Computed values

Q: What does rev-vdW-DF2//r2SCAN+rVV10 give for the reaction SiH2Cl2(g) → SiHCl2* + H* (dissociative adsorption) at the two atoms of one dimer (bare Si and bare Si) on otherwise Cl-covered Si(001) with a (2×1) reconstruction (lateral cell area of 2.36 nm²) (remark: r2SCAN+rVV10 missed its lab check on barriers)?
A: The activation barrier relative to the adsorbed state is 0.43 eV, the TS energy vs. separated reactants is -0.21 eV, the reverse barrier is 1.88 eV and the maximum uphill energy along the reaction pathway, from any state to any later one is 0.43 eV.

Task: estimate the r2SCAN+rVV10 result for the reaction O-TaCl4* + BEt3 → O-TaEtCl3* + BEt2Cl (ligand swap with a co-reactant; following O-H* + TaCl5 → O-TaCl4* + HCl; the grafted Ta is bonded to one O and one OH of the surface) on OH-terminated α-cristobalite SiO2(101), 4.9 single SiOH/nm² (lateral cell area of 1.63 nm²) (remark: not checked against measurements; a higher saddle may lie on the way).
Answer: activation barrier relative to the adsorbed state 1.22 eV, TS energy vs. separated reactants 0.62 eV, reverse activation barrier measured from the adsorbed final state 0.54 eV and overall energy barrier including desorption (largest rise from any state to a later one) 1.22 eV

Q: What does HSE06-D3(BJ)//r2SCAN+rVV10 give for the reaction SiH2CH3* + H* → SiH2* + CH4(g) (elimination from an adsorbed fragment; the group's CH3 leaves with the other site's H) at neighbouring atoms of two dimers in one row (Ge-SiH2CH3 and Ge-H) on otherwise H-covered Si(001) with a (2×1) reconstruction (lateral cell area of 2.36 nm²) (remark: not checked against measurements)?
A: The forward activation energy is 2.51 eV.

Q: What does rev-vdW-DF2//r2SCAN+rVV10 give for the reaction Br* + H* → HBr (ligand's removal by adsorbed hydrogen; following HBr → Br* + H*) on bare Mo(110) (1.12 nm² cell) (remark: not checked against measurements; no saddle was found)?
A: The forward activation energy is 3.06 eV.

Task: estimate the optB88-vdW//r2SCAN+rVV10 result for the reaction Ru(dmbd)(CO)2* + H2 → RuH(CO)2(dmbd·H)* on β-Si3N4(0001) with 6.0 OH and 6.0 NH per nm², carrying the product of Ru(dmbd)(CO)3 → Ru(dmbd)(CO)2* + CO (1.50 nm² cell) (remark: not checked against measurements; a lower path may exist; the saddle may be that of another motion; the slab has a lower form).
Answer: activation energy from the adsorbed state 0.74 eV and apparent activation energy relative to the separated reactants 0.63 eV